Computed values

oxygen-vacancy–chlorine complex near the interface of an amorphous SiO2 film on amorphous InGaZnO4, at a depth of 0.3 Å in amorphous SiO2 from interface 1; r2SCAN (remark: one site in one model; shallow levels aren't counted); q for E_VBM ≤ E_F ≤ E_CBM in a-InGaZnO4 1 e
an O vacancy near the interface of amorphous HfO2 on amorphous InGaZnO4, 3.7 Å into the amorphous HfO2 from interface 1, at a site bonded to 4 Hf; HISS (remark: one site in one model; shallow levels aren't counted; a lower structure may be missing); q for E_VBM ≤ E_F ≤ E_CBM in a-InGaZnO4 2 e
an O vacancy with added H and F near the interface of amorphous Al2O3 on amorphous InGaZnO4, 1.2 Å into the amorphous Al2O3 from interface 1; HISS (remark: one site in one model; shallow levels aren't counted; includes a wider rearrangement of the stack); q for E_VBM ≤ E_F ≤ E_CBM in a-InGaZnO4 2 e